Within DFT-PBEsol, orthorhombic NbZrV2Si4 (space group Pmm2, No. 25) (P = 4 GPa) is found to have a density of states N(E) averaged over approximately EF ± 0.2 eV of 0.692 states/eV per atom.
Within SevenNet-0 (machine-learned potential), hexagonal Zr10Al3As3 (space group P-62m, No. 189) (remark: without LO-TO splitting) is found to have a highest Γ-point phonon frequency of 298 cm-1.
A freestanding sheet of W3S4Se2 (uniaxial Δa/a0 = +1.5%, with a the shortest lattice vector) was studied in DFT-PBE (remark: doubtful), where its ionization potential (IP) equals 5.18 eV.
Within GLLB-SC, a freestanding sheet of WMoSe4 is found to have a hole eff. mass (directional harmonic avg.) of 0.518 m₀.
monoclinic Ti2WSi2Ge4 (space group C2, No. 5) was studied in DFT-r2SCAN, where its volume per atom equals 14.9 Å^3/atom.
Within DFT-PBEsol, ScInAl2O6 (space group P-3m1) (at 9 GPa) is found to have a volume per atom of 10.2 Å^3/atom.
tetragonal SrCaRu2O6 (space group I-42m, No. 121) (under biaxial strain of -1.5% in the (100) plane) was studied in DFT-PBE, where its net spin moment equals 0.36 μB/atom.
tetragonal SrCdF4 (space group P4/mmm, No. 123) was studied in DFT-PBEsol (remark: doubtful), where its hole eff. mass (directional harmonic avg.) equals 1.918 m₀.
SnBr4 (space group P21/c) (at 4 GPa) was studied in r²SCAN+D3(BJ), where its hole eff. mass (directional harmonic avg.) equals 0.789 m₀.
Within r²SCAN+rVV10, tetragonal TlBi (space group P4/mmm, No. 123) is found to have a density of states N(E) averaged over approximately EF ± 0.4 eV of 0.466 states/eV per atom and a Γ-point frequency of the computational cell's topmost phonon branch of 69.42 cm-1.
Within MACE-MPA-0+D3(BJ) (machine-learned potential), KLiTa2O6 (space group Cmmm) is found to have a bulk modulus B of 136 GPa.
Within DFT (LDA), tetragonal CaZrO2I2 (space group P4mm, No. 99) (P = 2 GPa) is found to have a volume per atom of 19.9 Å^3/atom.
Y2Si3O9 (space group P63/mcm) was studied in MACE-MPA-0 (machine-learned potential), where its lowest zone-center optical phonon frequency (negative if imaginary) equals 46.54 cm-1.
Within DFT-PBE, SiGe5N8 (space group Pm) (+2.25% shear strain between [010] and [001]) (remark: doubtful) is found to have a hole eff. mass (directional harmonic avg.) of 8.757 m₀.
tetragonal GeTiO4 (space group P-4m2, No. 115) (lattice fixed to that of GeSnO4) was studied in DFT-PBEsol, where its static εr equals 31.2.
Within optB86b-vdW, Zr2NbV2Re (space group C2/m) (-1.5% biaxial strain in the (010) plane) is found to have a calculated band gap Eg of 0.00 eV.
Within DFT-HSE06, orthorhombic NaTiSSe (space group Pmm2, No. 25) (+3% biaxial strain parallel to (001), zero out-of-plane strain) is found to have a net spin moment of 0.25 μB/atom.
tetragonal Ni2CuAl3 (space group P4mm, No. 99) (+1.6% axial strain in the [001] direction) was studied in DFT-PBEsol, where its volume per atom equals 12.5 Å^3/atom.
Within MACE-MPA-0+D3(BJ) (machine-learned potential), trigonal Zr2TiS3Se3 (space group P3m1, No. 156) is found to have a lowest zone-center optical phonon frequency (negative if imaginary) of 18.49 cm-1.
Within DFT-PBE, Ni2Cu3Al (space group Pm) (-1.2% biaxial strain in the (001) plane) is found to have a volume per atom of 11.8 Å^3/atom.
Within DFT-r2SCAN, ZnSnSb2 (space group I-42d) is found to have a volume per atom of 31.6 Å^3/atom.
body-centered cubic aluminum was studied in PBEsol+D3(BJ) (remark: doubtful), where its average vF equals 16.23 10⁵ m/s.
Within DFT-PBE, monoclinic zinc metastannate (ZnSnO3) (space group C2/m, No. 12) (P = 1.5 GPa) is found to have a volume per atom of 12.6 Å^3/atom.
rhombohedral Zr3Hf3N8 (space group R-3m, No. 166) was studied in DFT-PBEsol, where its electron effective mass equals 0.24 m₀.